DFT results

When bismuth indium sulfide (BiInS₂) in Pnma, #62 (no spin) is calculated with r²SCAN+rVV10, the formation enthalpy is -0.46 eV per atom.